HSE06 hybrid DFT predicts that the point defect N_O (next to 2 Ti and 1 V) in WTi2VO8 (#65) (1 of 16 replaced) (remark: not the ground state) has a density of electronic states g(E) within roughly 0.4 eV on either side of the Fermi level of 0.146 states/eV per atom, a DOS spin polarization near EF of 62.25 %, a total spin magnetic moment of the cell of 5 Bohr magnetons and a largest local magnetic moment (spin contribution) of 1.761 Bohr magnetons.

DFT (PBEsol) predicts that HfTa3WC5 (#107) has a wavenumber of the lowest-lying optical phonon at the Brillouin zone centre (negative if imaginary) of 89.29 cm^-1.

BEEF-vdW predicts that the point defect N_O in La4MnOS6 (#186) (1 of 4 replaced) (remark: not the ground state) has a total spin magnetic moment of the cell of 19 Bohr magnetons and a largest local magnetic moment (spin contribution) of 4.205 Bohr magnetons.

r2SCAN meta-GGA gives Cd substituting for Ga in Pt4GaSn (P4/mmm) (1 in 4) a ΔE_sub of 1.98 eV.